Calculated properties

CoPtSe4, free-standing 2D crystal / N12 / average DOS within approximately ±0.4 eV of the Fermi level 0.761 states/eV per atom
monoclinic MoCoNiSi3 (Pm, No. 6) / DFT-PBEsol / average DOS within approximately ±0.4 eV of the Fermi level 0.506 states/eV per atom / mixing enthalpy with respect to R3m MoNi2Si3 and R3m MoCo2Si3 23.54 meV per atom
monoclinic SrIrGe2 (C2/c, No. 15), Ca_Sr, 1-in-8 replacement / r2SCAN+SOC / average DOS within approximately ±0.4 eV of the Fermi level 0.444 states/eV per atom
tetragonal Sr2Ag2NiO2Se2 (I4/mmm, No. 139), V_Ag (q = 0), 36-atom supercell / DFT-r2SCAN / average DOS within approximately ±0.4 eV of the Fermi level 0.136 states/eV per atom / degree of spin polarisation around EF 17.34 %
monoclinic PtNi7Ge8 (Cm, No. 8), Ag_Ni (site 4 of 5), 1-in-14 replacement / r2SCAN+rVV10 / average DOS within approximately ±0.4 eV of the Fermi level 0.320 states/eV per atom
tetragonal ZrTi2AgN (P4/mmm, No. 123), N_i (q = 0), 30-atom supercell / DFT-r2SCAN / average DOS within approximately ±0.4 eV of the Fermi level 0.638 states/eV per atom
TiNb2TaC4 (P4/mmm), neutral C vacancy (next to 2 Nb, 2 Ta and 2 Ti), 32-atom cell / DFT-HSE06 / average DOS within approximately ±0.4 eV of the Fermi level 0.270 states/eV per atom
trigonal Y3AsTe2 (P-3m1, No. 164) / DFT-PBEsol / average DOS within approximately ±0.4 eV of the Fermi level 0.475 states/eV per atom
triclinic Au3Cu7 (P-1, No. 2) / DFT-r2SCAN / average DOS within approximately ±0.4 eV of the Fermi level 0.277 states/eV per atom
cubic Y12Ni6Sn (Im-3, No. 204) / DFT-PBEsol / average DOS within approximately ±0.4 eV of the Fermi level 0.840 states/eV per atom
cubic TiVWMn (F-43m, No. 216), Li_Mn, 1-in-8 replacement / vdW-DF-C09 / average DOS within approximately ±0.4 eV of the Fermi level 1.159 states/eV per atom
TaIr2Cu (P4/mmm), Hf substituting for Ta, 1 in 8 / DFT-PBEsol / average DOS within approximately ±0.4 eV of the Fermi level 0.277 states/eV per atom
tetragonal Hf4Pd2Ag3Au3 (I4mm, No. 107) / DFT-PBEsol / average DOS within approximately ±0.4 eV of the Fermi level 0.376 states/eV per atom / mixing enthalpy with respect to P4mm Hf2PdAu3 and P4mm Hf2PdAg3 -3.443 meV per atom
B2 RuAl (Pm-3m), Bi substituting for Ru, 1 in 16 / DFT-r2SCAN / average DOS within approximately ±0.4 eV of the Fermi level 0.564 states/eV per atom
tetragonal ZrTa2WC4 (I-4m2, No. 119) / DFT-PBEsol / average DOS within approximately ±0.4 eV of the Fermi level 0.361 states/eV per atom
tetragonal ZrNiGe (P4/nmm, No. 129), Bi_Ge, 1-in-8 replacement / DFT-PBEsol / average DOS within approximately ±0.4 eV of the Fermi level 0.570 states/eV per atom
Ba2Mg3Si4 (C2/m), Al substituting for Mg (site 2 of 3), 8.33% Al / MS0 / average DOS within approximately ±0.4 eV of the Fermi level 0.256 states/eV per atom
AuCu2NiSn2 (C2/m) / DFT-r2SCAN / average DOS within approximately ±0.4 eV of the Fermi level 0.339 states/eV per atom
tetragonal MnNiN2 (I-42d, No. 122), Pt_Ni, 1-in-8 replacement / rev-vdW-DF2 / average DOS within approximately ±0.4 eV of the Fermi level 0.705 states/eV per atom
SrLaIr (P3m1), neutral Ir vacancy, 27-atom cell / vdW-DF-cx / average DOS within approximately ±0.4 eV of the Fermi level 0.593 states/eV per atom
cubic Ba3Pd4Zn4 (I-43m, No. 217) / r2SCAN+SOC / average DOS within approximately ±0.4 eV of the Fermi level 0.532 states/eV per atom
trigonal IrSn (P-3m1, No. 164), Y_Ir, 1-in-18 replacement / DFT-PBEsol / average DOS within approximately ±0.4 eV of the Fermi level 0.442 states/eV per atom
tetragonal La2Pd3InSi4 (P-4m2, No. 115) / DFT-HSE06 / average DOS within approximately ±0.4 eV of the Fermi level 0.281 states/eV per atom
tetragonal MnNiCu2 (I-4m2, No. 119), V_Cu (q = 0) (site 2 of 2), 32-atom supercell / DFT-PBEsol / average DOS within approximately ±0.4 eV of the Fermi level 0.512 states/eV per atom / degree of spin polarisation around EF -0.83 % / total magnetization of the cell 31.96 μB / largest atomic spin magnetic moment 3.434 μB